[DFT (r2SCAN)] W6RuC7 (P-6m2, No. 187): heat of formation = -0.04 eV per atom
[DFT (r2SCAN)] V2Be3Si (R-3m, No. 166): heat of formation = -0.46 eV per atom
[DFT (r2SCAN)] eta-carbide-type Hf4Ni2O: heat of formation = -1.10 eV per atom
[DFT (r2SCAN)] Y2Zr2Cu2O (I4/mmm, No. 139): heat of formation = -1.02 eV per atom
[DFT (r2SCAN)] Co23B6 (Fm-3m): heat of formation = -0.09 eV per atom
[DFT (r2SCAN)] Ni2BeZn (P4/mmm, No. 123): heat of formation = -0.35 eV per atom
[DFT (r2SCAN)] Ta2N3Cl (Fmmm): heat of formation = -1.11 eV per atom
[DFT (r2SCAN)] ScAlO3 (P63/mmc, No. 194): heat of formation = -3.56 eV per atom